First-principles data

Compound; Symmetry; Case; Functional; Remark; Result
O(2×1)/Mo(110) with threefold-hollow adsorption at θ_O = 0.5; -; "surface Mo atom (bonded to O and 10 Mo, and to C of the adsorbate; 1.1 Å below the adsorbate-free surface's top heavy atom) beside intact adsorbed butanal, surface coverage 0.89 nm⁻²"; r2SCAN+rVV10; -; "bond distance R(Mo–O) 2.06 Å; shortest Mo–Mo bond length 2.60 Å; longest Mo–Mo bond 3.25 Å; distance from surface Mo to the bonded C atom of the adsorbate 2.68 Å"
free-standing Hf0.5Zr0.5O2 slab (parent phase: polar orthorhombic Pca21, orientation: (011), cation layers: 6); -; P ∥ c, alternating Hf/Zr planes, 1 × (OH⁻ on the P+ face, H⁺ on the P− face) adsorbed per 37 Å²; HSE06 on r2SCAN+rVV10 geometries; "not checked against measurements; sensitive to the arrangement of H; the k-mesh can miss a band edge"; "IE (positive polar face) 7.60 eV; ionization potential (IP) of the negative polar face 6.34 eV; χ (P⁺ surface) 2.70 eV; electron affinity (EA) on the face with negative polarisation charge 1.45 eV; calculated band gap (counting any surface states) 4.90 eV"
reaction Ta(N(CH3)2)5* + H* → Ta(N(CH3)2)4* + HN(CH3)2* on Si-terminated TaSi2(10-12); -; -; harmonic transition-state theory on RPBE//rev-vdW-DF2; "the saddle is only one stage's, and another may be higher; DFT didn't follow the whole path"; "log10 of the site-normalized forward rate constant in s⁻¹ at unit coverages, 200 °C 6.5; log10 of the site-normalized forward rate constant in s⁻¹ at unit coverages, 300 °C 7.5; log10 of the site-normalized forward rate constant in s⁻¹ at unit coverages, 400 °C 8.3; log10 of the backward rate constant in site⁻¹ s⁻¹ at 300 °C and unit coverages 4.0"
adsorbate-free Si(100) with buckled Si-Si dimers in a p(2×2) arrangement; -; "N atom (in C6H18N3Sn; bonded to 2 C and Sn, and to Si of the surface; one of 2 alike) of reacted Sn(NMe2)4 (split into C6H18N3Sn (on Si) and C2H6N (on Si)), surface coverage 0.85 nm⁻²"; PBEsol ΔSCF on r2SCAN+rVV10 geometries; "not checked against measurements; other products may be lower"; N 1s BE shift vs. N bonded to 2 C and Sn in Sn(NMe2)4(g) 0.83 eV
Ni_i diffusion along the CsCl-type NiAl Σ5 (310)[001] symmetric tilt boundary; -; -; r2SCAN; "not checked against measurements; may depend on the cell's width"; "diffusion barrier along [1-30] 2.22 eV; minimum migration barrier over directions, relative to the bulk value 1.09 eV; migration barrier in the easiest direction minus the bulk's, plus the segregation energy -2.61 eV"
D022 Al3Nb; I4/mmm; D022 structure; r2SCAN + SOC; not checked against measurements; "Sharvin conductance per unit area through the (001) plane 0.0921 ×10¹⁵ S/m²; Sharvin conductance per unit area through the (100) plane 0.0845 ×10¹⁵ S/m²; Sharvin conductance per unit area through the (110) plane 0.0825 ×10¹⁵ S/m²; Sharvin conductance per unit area through the (101) plane 0.0902 ×10¹⁵ S/m²; Sharvin conductance per unit area through the (111) plane 0.0869 ×10¹⁵ S/m²; average Sharvin conductance per unit area over all plane orientations 0.0914 ×10¹⁵ S/m²"
cyclo[CH(SiI)CHCHCHCH](a) → Cp(a) + SiI(a) step on a Mo3Si(110) slab with Si termination; -; -; RPBE//rev-vdW-DF2; "the barrier may be far too high, as the path may not begin at the reactant's lowest pose; no saddle was found on the path"; peak energy of the proposed reaction pathway with respect to the adsorbed reactant 0.76 eV
the gas-phase dissociative ionization e⁻ + RuMeF → RuF + CH3⁺ + 2 e⁻; -; -; CCSD(T)//ωB97X-D3(BJ); not checked against measurements; 0 K thermochemical limit for the reaction 12.46 eV